Simulation summary

Calculations on monoclinic BiAlCl<sub>6</sub> (P2<sub>1</sub>, no. 4) with HSE06 hybrid DFT yield a calculated band gap of 4.68 eV. Calculations on tetragonal Mg<sub>4</sub>VO<sub>5</sub> (I4/m, no. 87) with r2SCAN+U yield a formation energy of -2.85 eV/atom. Calculations on AgHg2AuO4 (P-1) with vdW-DF3-opt2 yield an average volume per atom of 15.6 Å3/atom. With HSE06 hybrid DFT, we obtain for trigonal Li<sub>2</sub>BaTe<sub>2</sub> (P-3m1, no. 164) a calculated minimum direct band gap of 3.35 eV. With DFT (PBE), we obtain for CsBaAsS4 (P21/m) a formation energy of -1.08 eV/atom. With r2SCAN+U, we obtain for orthorhombic La<sub>2</sub>Ni<sub>2</sub>O<sub>5</sub> (Pbam, no. 55) a theoretical density of 6.93 g/cm^3 and a signed distance to the hull of all other phases (positive above) of 71 meV/atom. With r2SCAN+D3, we obtain for H3P2OBr3 (Cm) a theoretical density of 2.85 g/cm^3. Calculations on tetragonal MnSnO<sub>4</sub> (I4<sub>1</sub>md, no. 109) with r2SCAN+rVV10 yield an average volume per atom of 10.6 Å3/atom.